According to PBEsol on HSE06 geometries, interstitial H next to interstitial N in monoclinic HfO2 [P21/c] (charge -1, spin 1/2, about C1 symmetry) (remark: this charge is never the stable one) has a spin population summed over all H atoms of 0.02 electrons, a spin population summed over all Hf atoms of 0.04 electrons, a spin population summed over all N atoms of 0.50 electrons and a spin population summed over all O atoms of 0.44 electrons.